Simulation summary

* Sn7SiGe8 in P1: LAK calculated energy separation between the highest filled and lowest empty states 0.000 eV
* KCN<sub>4</sub>HO<sub>5</sub> in Cc, neutral missing nitrogen atom (site 3 of 4), 24-atom cell: DD-RSH-CAM calculated energy separation between the highest filled and lowest empty states 6.156 eV, net spin magnetic moment per cell 1 μB, max. atomic spin moment m<sub>s</sub> 0.612 μB
* MgLu<sub>2</sub>TiO<sub>6</sub> in P2<sub>1</sub>/c, neutral missing titanium atom, 40-atom cell: r2SCAN50 calculated energy separation between the highest filled and lowest empty states 4.969 eV, net spin magnetic moment per cell 4 μB, max. atomic spin moment m<sub>s</sub> 0.846 μB
* AgBC<sub>4</sub>N<sub>4</sub> in P-43m, aluminum atom occupying a carbon lattice site, 1 in 16: DFT-HSE06 calculated energy separation between the highest filled and lowest empty states 2.617 eV, net spin magnetic moment per cell 1 μB, max. atomic spin moment m<sub>s</sub> 0.650 μB
* Hg<sub>3</sub>ZnSeTe<sub>3</sub> in R3m, bismuth atom occupying a tellurium lattice site (next to 4 Hg), 1 in 12: DFT-HSE06 calculated energy separation between the highest filled and lowest empty states 0.000 eV
* NaFeO2 in Pc, Cl substituting for O (site 2 of 2), 1 in 16: DFT-r2SCAN calculated energy separation between the highest filled and lowest empty states 0.584 eV
* MgMnVP<sub>2</sub>O<sub>8</sub>F<sub>2</sub> in P-1, neutral native vanadium interstitial, 30-atom cell: DFT-HSE06 calculated energy separation between the highest filled and lowest empty states 1.681 eV, net spin magnetic moment per cell 17 μB, max. atomic spin moment m<sub>s</sub> 4.601 μB
* pyrite-type PdN2 in Pa-3, As substituting for N, 1 in 32: DFT-HSE06 (remark: doubtful: the k-points may have missed a band edge, or a crossing of bands) calculated energy separation between the highest filled and lowest empty states 0.092 eV
* SnPtS<sub>2</sub>Te<sub>2</sub> in Pm, arsenic atom occupying a tellurium lattice site (next to 1 Pt and 2 Sn), 1 in 8: r2SCAN+D3(BJ) calculated energy separation between the highest filled and lowest empty states 0.000 eV
* Sr<sub>3</sub>Al<sub>2</sub>Ge<sub>4</sub> in C2/m, thallium atom occupying an aluminum lattice site, 1 in 6: WC calculated energy separation between the highest filled and lowest empty states 0.000 eV
* InAs, boron atom occupying an indium lattice site, 12.5% B: DFT-r2SCAN calculated energy separation between the highest filled and lowest empty states 0.000 eV
* InAl3Te4 in P63mc, Si substituting for Al (site 2 of 3), 1 in 18: HSE06+D3(BJ) calculated energy separation between the highest filled and lowest empty states 0.000 eV